First-principles data

amorphous InGaZnO4 surface with OH at an areal density of 6.9 nm⁻², surface O atom (bonded to Zn and 2 Ga, and to Zn of the adsorbate; 0.6 Å below the adsorbate-free surface's top heavy atom) beside the adsorbed product of the step O-H* + ZnEt2 → O-ZnEt* + C2H6, adsorbed at a surface density of 0.86 × 10¹⁴ per cm² | r²SCAN+rVV10 (remark: one small patch, and a learned potential made the glass; the surface is metastable, as it has a lower form; the product may have lower forms) | bond length O-Zn 1.91 Å | shortest bond length O-Ga 1.93 Å | longest bond length O-Ga 2.04 Å | bond length O-Zn (to the adsorbate) 2.12 Å
hydroxylated (0001) surface of wurtzite ZnO with 5.6 bridging OH groups per nm², surface O atom (bonded to Zn, and to Si of the adsorbate; 0.1 Å above the adsorbate-free surface's top heavy atom) beside the adsorbed product of the step O-H* + SiH2Cl2 → O-SiH2Cl* + HCl, adsorbed at a surface density of 0.92 × 10¹⁴ per cm² | r²SCAN+rVV10 (remark: the slab has an unscreened polarization field; the product may have lower forms) | bond length O-Zn 2.09 Å | bond length O-Si (to the adsorbate) 1.59 Å